First-principles data

formula  space group  theory  Debye temperature from elastic wave velocities [K]
VNi  P4/mmm  DFT-PBEsol  512.0
Sn3Ge2  Imm2  PET-OMat-S (machine-learned potential)  224.7
Gd3GaO  P-4m2  DFT-PBEsol  288.8
LuMoO4F  P-1  DFT-PBEsol  296.3
Gd6Ga2CO  Fm-3m  MACE-MPA-0 (machine-learned potential)  269.0
Ga4AlAs5  I-4m2  PET-OMAD-S (machine-learned potential)  320.0
Zn2HfSiO6  R3  DFT-PBEsol  590.9
Mo4Rh3Pt  Fmm2  DFT-PBEsol  491.8
ScAl3Ga2N6  P3m1  DFT-PBEsol  668.1
ScAgS2  P3m1  DFT-PBEsol  271.6
AgGaGeSeS3  P1  DFT-PBEsol  243.0
Ga2AlAsTe3  Cm  DFT-PBEsol  234.3